interstitial Ga near the a-HfO₂/a-In₃GaZn₂O₈ interface, 0.6 Å into the amorphous In3GaZn2O8 from interface 2, bonded to 6 O at charge +3; TASK (remark: one site in one model; shallow levels aren't counted; includes a wider rearrangement of the stack); charge state stable throughout the band gap of amorphous In₃GaZn₂O₈: 3 e